Calculated properties

compound; symmetry; theory; result
ErHoTl2Se4; P2/m, #10; r2SCAN+rVV10 shifted to the HSE06 gap; "refractive index at 589 nm for light polarized along b 2.92; n_a(589 nm) 2.92; refractive index at 589 nm normal to the ab plane 3.06"
GaInLi2O4; P2/m, #10; r2SCAN shifted to the HSE06 gap; "refractive index at 589 nm normal to the bc plane 1.86; refractive index at 589 nm for light polarized along b 1.91; refractive index n in the crystallographic c direction at λ = 589 nm 1.93"
BaHfP2O8; P-3, #147; r2SCAN shifted to the HSE06 gap; "ordinary index n_o at 589 nm (E ⊥ c) 1.69; refractive index n in the crystallographic c direction at λ = 589 nm 1.71"
SnCrNaF6; P-31c, #163; r2SCAN+U shifted to the HSE06 gap; "ordinary index n_o at 589 nm (E ⊥ c) 1.67; refractive index n in the crystallographic c direction at λ = 589 nm 1.68"